Simulation summary

Q: What does hybrid DFT (HSE06) give for Pt4Sr3BaTe4 (No. 12)?
A: The enthalpy of mixing ΔH_mix from the P63/mmc end members BaPtTe and SrPtTe is 4.264 meV atom⁻¹.